Calculated properties

At the RPA@PBEsol//r2SCAN+rVV10 level, H₂S on alpha-cristobalite SiO₂(101) bearing 4.9 surface Si-H bonds per nm² (coverage 0.61 per nm², intact) (remark: not checked against measurements) shows a binding energy to the surface (negative if bound) of -0.14 eV.